Computed values

TiO2 (anatase, 24 f.u.) with 2 of the Ti sites occupied by In and 1 of the O sites vacant, lowest arrangement found, stress-free, space group Pmm2, the ideal anatase cell's axes a ≤ b, single domain at 0 K and fixed strain | LDA (remark: the same calculation in r2SCAN+rVV10 missed its lab check) | mean static relative permittivity 41.9 | zero-frequency relative permittivity along a 57.7 | static permittivity in the b direction 44.3 | static dielectric tensor component εcc 23.7